monoclinic ordered Y2CoIn0.5Ga1.5 in Cm (+3% uniaxial deformation along [010]) was studied in DFT (PBEsol), where its computed band gap equals 0.00 eV.

Within vdW-DF3-opt1, HfRe2S3Se2Te in Cm (-2.4% biaxial strain in the (001) plane) is found to have a computed band gap of 0.46 eV.

Within r²SCAN0, Rb3TeO3F3 in R3 is found to have a computed band gap of 5.75 eV.

Within LAK, tetragonal Ti2Pt2In in P4/mbm is found to have a computed band gap of 0.00 eV.

tetragonal CrCo2CuN in P4/mmm was studied in DFT (r2SCAN), where its computed band gap equals 0.00 eV.

Within AM05, tetragonal Nb3Au2 in I4/mmm (biaxially strained by +1% in the (001) plane) is found to have a computed band gap of 0.00 eV.

tetragonal Ti2Cu3 in P4/nmm was studied in r²SCAN+D3(BJ), where its computed band gap equals 0.00 eV.

Within DFT (PBEsol), cubic Cu3N (+5.4% [001]/[110] shear strain) is found to have a computed band gap of 0.00 eV. Experiment gives unstrained Cu3N (anti-ReO3, Pm-3m) an optical gap of 1.92 eV (UV-vis absorption).

HfSeTe in I212121 was studied in GW (G0W0@r²SCAN), where its computed band gap equals 2.51 eV.

AgCuHgHfS4 in I-4 was studied in CAM-B3LYP, where its computed band gap equals 4.35 eV.

Within OFR2, inverse Heusler Mn2CoSi in F-43m (remark: doubtful) is found to have a computed band gap of 0.00 eV.

Within DD-RSH-CAM, oxammite (C2H10N2O5) (external pressure of 4 GPa) is found to have a computed band gap of 7.84 eV.